| compound | case | functional | calculated band gap [eV] |
|---|---|---|---|
| SnMgO2 | 2D sheet | PBE0@PBE | 3.70 |